Calculated properties

We ran HSE06-D3(BJ)//r²SCAN+rVV10 on the reaction Al(OH)2* + F* → Al vacancy + AlF(OH)2(g) at a top Al atom (originally bonded to 3 O and 3 F) on fluorine-passivated α-Al2O3(0001) with 15.3 fluorine atoms per nm² (1.37 nm^2 surface supercell) (remark: not checked against measurements) and found that its etch product desorption energy is 5.03 eV.
We ran ωB97M-V//r²SCAN+rVV10 on the reaction Hf(NMe2)* + 3 F* → Hf vacancy + HfF3(NMe2)(g) at a top Hf atom (originally bonded to 5 F and 1 O) on F-covered amorphous HfO2 (6.7 F atoms/nm²) (1.19 nm^2 surface supercell) (remark: not checked against measurements; one patch of a glass that a learned potential made; the surface is metastable, as it has a lower form) and found that its etch product desorption energy is 4.87 eV.